Calculated properties

- MoCrB8 (C2/m), (010)-plane biaxial strain: +3%, cell clamped out of plane: PBEsol density of states within about 0.2 eV of the Fermi level 0.096 states/eV per atom, energy relative to the unstrained cell 34.57 meV/atom, mean in-plane stress, positive in tension 22.41 GPa